Simulation summary

We ran hybrid DFT (HSE06) on interstitial H near the interface of amorphous Al2O3 on ZnO(11-20) (distance to interface 1 = 1.8 Å, in a-Al2O3, CN(O) = 1 at q = +1, CN(Al) = 1 at q = -1) (remark: one site in one model; one charge is only metastable; not converged with the cell's size; this method missed its lab check) and found that its transition level above valence band of ZnO (+1/0) is 5.57 eV, its transition level below conduction band of ZnO (+1/0) is -3.04 eV, its transition level above valence band of amorphous Al2O3 (+1/0) is 5.41 eV, its transition level below conduction band of amorphous Al2O3 (+1/0) is 0.03 eV, its transition level above valence band of ZnO (+1/-1) is 3.64 eV and its transition level below conduction band of ZnO (+1/-1) is -1.11 eV.